Within r²SCAN+rVV10, Cu2SiSe3 (space group Imm2) is found to have a calculated band gap of 0.00 eV.
Within an optimally tuned hybrid (PBE-based), Ba$_2$SrWO$_6$ (space group P2$_1$/c, monoclinic) is found to have a tuned share of exact exchange at short range of 22.8 % and a spread of the Wannier function that it's tuned on of 1.46 Å².